Calculated properties

DD-PBE0 on HSE06 geometries run on HfSiO₄ (space group #141), Cu substituting for Hf, charge -1, spin 1, about C2v symmetry, nucleus: O with 1 Si at 1.62 Å, 1 Cu at 2.18 Å and 1 Hf at 2.19 Å, 2.18 Å from the atom with the most spin, mean of 2 alike finished: isotropic ¹⁷O HFCC = -24.6 MHz, axial component of the ¹⁷O hyperfine tensor, (A∥ − A_iso)/2 = -5.35 MHz, quadrupolar coupling constant χ of oxygen-17 = 3.72 MHz, Voronoi atomic spin population ρ = 0.059 electrons
r2SCAN run on Ga-Zn-O in the amorphous phase (Ga:Zn at. ratio 1:1), Zn atom (bonded to 3 O; to 4 O without the defect; 2.44 Å from the defect) at an O vacancy (charge +2; the missing O was bonded to 4 Zn; nearest metals Zn at 1.8 Å, Zn at 2.1 Å, Zn at 2.4 Å, Zn at 2.5 Å and Ga at 3.0 Å) (remark: such values missed their lab check; a learned potential made the glass) finished: ⁶⁷Zn C_Q = 44.6 MHz, quadrupolar asymmetry parameter ηQ = 0.47
RPBE//r2SCAN+rVV10 run on initially bare (100) surface of ZrN after N→O exchange of 9.5 per nm², reaction N(surface) + 1/2 O2(g) → O(surface) + 1/2 N2(g), 0.84 nm² cell (remark: not checked against measurements) finished: mean ΔE_rxn from zero up to this coverage = -1.67 eV
r2SCAN+rVV10 run on clean P-terminated Si(001)-(2×1), neutral N atom on Si's site, 2.36 nm² cell (remark: this method missed its lab check; includes a rearrangement of the surface) finished: E(layer 3, under a dimer row) − E(layer 9) = -0.95 eV, layer-9-to-layer-4 segregation energy, inter-row position, negative values favour segregation = 0.32 eV, E_seg(9→4), site below a dimer row, negative = favourable = -0.44 eV, E_seg(9→6), negative = favourable = 0.04 eV
r2SCAN run on C-type Y₂O₃, Hf substituting for Y neighboring N substituting for O, charge -1, C1 symmetry, atom: the defect's N, with 1 Hf, 3 Y and 1 O as neighbours finished: highest single-atom vibrational wavenumber with all other atoms frozen = 668 cm^-1, ν̃_E (intermediate-stiffness axis, all other atoms fixed) = 448 cm^-1, Einstein wavenumber along the softest principal axis (all other atoms fixed) = 440 cm^-1
ωB97M-V//r2SCAN+rVV10 run on BCl3 adsorbed on diamond(111), with one H on each top C atom, coverage 1.14 per nm², intact (remark: not checked against measurements) finished: ΔE_ads (negative means binding) = -0.40 eV
r2SCAN run on In-Ga-O in the amorphous phase (In:Ga at. ratio 2:1), In atom (bonded to 4 O; to 5 O without the defect; 2.52 Å from the defect) at an O vacancy (charge +2; the missing O was bonded to 3 In and 1 Ga; nearest metals In at 2.3 Å, Ga at 2.4 Å, In at 2.5 Å, In at 3.2 Å and Ga at 3.5 Å) (remark: such values missed their lab check, which had only other elements; a learned potential made the glass) finished: ¹¹⁵In quadrupole coupling C_Q (eQV_zz/h) = -186 MHz, quadrupolar asymmetry parameter ηQ = 0.78
r2SCAN run on In-Ga-Zn oxide (amorphous, 5:1:6 metal atomic ratio), Zn atom (bonded to 5 O; to 6 O without the defect; 2.47 Å from the defect) at an O vacancy (charge +2; the missing O was bonded to 2 In and 2 Zn; nearest metals In at 2.2 Å, Zn at 2.5 Å, Zn at 2.5 Å, Zn at 2.9 Å and Zn at 3.2 Å) (remark: not checked against measurements; a learned potential made the glass; includes a lasting rearrangement of the glass; without the cell's charged background, about 0.2 eV higher per unit of positive charge; with the core hole its sign may differ) finished: initial-state ΔBE(Zn 1s) vs. the Zn mean in the defect-free film = -0.14 eV, defect-induced initial-state shift in the Zn 1s binding energy of the same atom = 0.10 eV
r2SCAN+rVV10 run on Si₂H₆ on Ge(100)-(2×1) where every dimer carries one OH on one atom and one H on the other, the OH always on the same side of the row, coverage 0.78 per nm², intact (remark: at best metastable, as a reacted form is lower in r2SCAN+rVV10) finished: shortest non-bonded adsorbate Si to surface O distance = 2.83 Å, largest change in Si-H bond length on adsorption = 0.014 Å, largest Δd(Si-Si) on adsorption = 0.003 Å
transition-state theory on RPBE with PBEsol's prefactor run on one Ag adatom at the A step of Ru(0001), the step with a square microfacet (remark: the same calculation in r2SCAN+rVV10 missed its lab check on barriers) finished: rate constant k(25 °C) per path for descent of the step by hopping = 2.5e+07 s⁻¹, rate constant k(100 °C) per path for descent of the step by hopping = 2.2e+08 s⁻¹, rate constant k(250 °C) per path for descent of the step by hopping = 2.6e+09 s⁻¹, rate constant k(400 °C) per path for descent of the step by hopping = 1e+10 s⁻¹
r2SCAN on r2SCAN+rVV10 geometries run on a-WO₃, reaction W-O + HBr → W-Br + H-O of one molecule with one W-O bond, at the bond with the lowest transition state found (remark: barely checked against measurements; a learned potential made the glass; its cells are open ones, with large voids; probably about 0.2 eV too low, to judge by coupled cluster on molecules; the search is unsure in glasses with a metal; the molecule may have easier ways to react; the attacked bond doesn't fully break) finished: Ea (from the molecule's lowest state next to the bond) = 0.27 eV
ωB97M-V/SMD//B3LYP-D4 run on wet-etch step in which H₃PO₄ and H₃O⁺ in water jointly break the Si-O bond of the SiO₂ cluster model SiF₃-OSi(OH)₃, 3 further explicit waters, etchant at 1 mol/L, its parts already together, an alternative to the lowest path found, associative path (remark: this method missed its lab check) finished: ΔG‡ at 25 °C (maximum rise in G from the reactants or any prior minimum) = 61.2 kJ/mol